First-principles data

According to r2SCAN+rVV10, baylissite (K2Mg(CO3)2·4H2O) has an avg. Bader vol. (K) of 19.2 Å3, an avg. Bader vol. (Mg) of 4.6 Å3, an avg. Bader vol. (H) of 1.6 Å3, an avg. Bader vol. (C) of 3.4 Å3 and an avg. Bader vol. (O) of 16.6 Å3.
According to r2SCAN+rVV10, Ag(HF2)2 [Fddd] has an avg. Bader vol. (Ag) of 15.5 Å3, an avg. Bader vol. (H) of 0.9 Å3 and an avg. Bader vol. (F) of 14.5 Å3.
At the DFT (r2SCAN) level, intermetallic Ni2Zn3In [P6/mmm, No. 191] shows an avg. Bader vol. (Ni) of 13.2 Å3, an avg. Bader vol. (Zn) of 13.1 Å3 and an avg. Bader vol. (In) of 19.3 Å3.
At the DFT (r2SCAN) level, intermetallic Li2RhAl [F-43m, No. 216] shows an avg. Bader vol. (Li) of 3.2 Å3, an avg. Bader vol. (Rh) of 34.5 Å3 and an avg. Bader vol. (Al) of 12.0 Å3.
According to DFT (r2SCAN), intermetallic La4Co2Ni [I-42d, No. 122] has an avg. Bader vol. (La) of 24.4 Å3, an avg. Bader vol. (Co) of 23.5 Å3 and an avg. Bader vol. (Ni) of 23.9 Å3.
At the DFT (r2SCAN) level, CuAg2Zn6 [C2/c] shows an avg. Bader vol. (Cu) of 13.6 Å3, an avg. Bader vol. (Ag) of 17.7 Å3 and an avg. Bader vol. (Zn) of 14.2 Å3.
At the r2SCAN+rVV10 level, HfTe4Cl6 [P-1, No. 2] shows an avg. Bader vol. (Hf) of 11.4 Å3, an avg. Bader vol. (Te) of 35.0 Å3 and an avg. Bader vol. (Cl) of 30.5 Å3.
According to DFT (r2SCAN), Zr2CuAu [Pmma] has an avg. Bader vol. (Zr) of 17.1 Å3, an avg. Bader vol. (Cu) of 16.9 Å3 and an avg. Bader vol. (Au) of 22.8 Å3.
At the DFT (r2SCAN) level, SbAsO4 [P21/c, No. 14] shows an avg. Bader vol. (Sb) of 16.9 Å3, an avg. Bader vol. (As) of 7.9 Å3 and an avg. Bader vol. (O) of 14.7 Å3.
At the DFT (r2SCAN) level, Ti6FeTe2 (titanium iron telluride) [P-62m, No. 189] shows an avg. Bader vol. (Ti) of 12.9 Å3, an avg. Bader vol. (Fe) of 22.1 Å3 and an avg. Bader vol. (Te) of 28.7 Å3.
According to DFT (r2SCAN), LaPS [Pnma, No. 62] has an avg. Bader vol. (La) of 20.0 Å3, an avg. Bader vol. (P) of 23.0 Å3 and an avg. Bader vol. (S) of 25.9 Å3.
At the DFT (r2SCAN) level, Pb3Zr2TiO9 [Cm] shows an avg. Bader vol. (Pb) of 20.9 Å3, an avg. Bader vol. (Zr) of 10.1 Å3, an avg. Bader vol. (Ti) of 7.1 Å3 and an avg. Bader vol. (O) of 13.4 Å3.
According to DFT (r2SCAN), CeOs4B4 [P42/n] has an avg. Bader vol. (Ce) of 18.6 Å3, an avg. Bader vol. (Os) of 16.1 Å3 and an avg. Bader vol. (B) of 7.7 Å3.
At the DFT (r2SCAN) level, K2CaTa2O7 (potassium calcium tantalum oxide) [I4/mmm, No. 139] shows an avg. Bader vol. (K) of 19.0 Å3, an avg. Bader vol. (Ca) of 12.4 Å3, an avg. Bader vol. (Ta) of 8.9 Å3 and an avg. Bader vol. (O) of 14.5 Å3.
According to DFT (r2SCAN), YHfPd4Al2 [P-6m2] has an avg. Bader vol. (Y) of 15.0 Å3, an avg. Bader vol. (Hf) of 14.1 Å3, an avg. Bader vol. (Pd) of 23.7 Å3 and an avg. Bader vol. (Al) of 9.2 Å3.
According to DFT (r2SCAN), K2Hg2(SO3)Cl4 [P21/m, No. 11] has an avg. Bader vol. (K) of 21.1 Å3, an avg. Bader vol. (Hg) of 23.0 Å3, an avg. Bader vol. (O) of 18.4 Å3, an avg. Bader vol. (S) of 6.9 Å3 and an avg. Bader vol. (Cl) of 31.3 Å3.
According to DFT (r2SCAN), BaEu2F8 (barium europium fluoride) [C2/m, No. 12] has an avg. Bader vol. (Ba) of 23.2 Å3, an avg. Bader vol. (Eu) of 14.1 Å3 and an avg. Bader vol. (F) of 13.8 Å3.
According to r2SCAN+rVV10, Sn3S (tin sulfide) [Pmm2, No. 25] has an avg. Bader vol. (Sn) of 26.2 Å3 and an avg. Bader vol. (S) of 27.3 Å3.
At the r2SCAN+rVV10 level, CsLiCeTe3 (cesium lithium cerium telluride) [P21/m, No. 11] shows an avg. Bader vol. (Cs) of 40.3 Å3, an avg. Bader vol. (Li) of 4.0 Å3, an avg. Bader vol. (Ce) of 21.4 Å3 and an avg. Bader vol. (Te) of 52.1 Å3.
According to DFT (r2SCAN), rhombohedral lead niobate [R3m, No. 160] has an avg. Bader vol. (Pb) of 23.6 Å3, an avg. Bader vol. (Nb) of 9.1 Å3 and an avg. Bader vol. (O) of 13.7 Å3.
According to DFT (r2SCAN), Sc3Cu4Ga4 [Immm] has an avg. Bader vol. (Sc) of 11.7 Å3, an avg. Bader vol. (Cu) of 15.7 Å3 and an avg. Bader vol. (Ga) of 19.5 Å3.
According to r2SCAN+rVV10, PbH2F6 [C2/c, No. 15] has an avg. Bader vol. (Pb) of 12.4 Å3, an avg. Bader vol. (H) of 0.9 Å3 and an avg. Bader vol. (F) of 13.9 Å3.
According to DFT (r2SCAN), BaNiPu2S4 (barium nickel plutonium sulfide) [Cmcm, No. 63] has an avg. Bader vol. (Ba) of 26.1 Å3, an avg. Bader vol. (Ni) of 13.5 Å3, an avg. Bader vol. (Pu) of 20.3 Å3 and an avg. Bader vol. (S) of 26.2 Å3.
At the DFT (r2SCAN) level, YRuIrGa2 [I-4m2] shows an avg. Bader vol. (Y) of 15.5 Å3, an avg. Bader vol. (Ru) of 20.3 Å3, an avg. Bader vol. (Ir) of 23.2 Å3 and an avg. Bader vol. (Ga) of 15.1 Å3.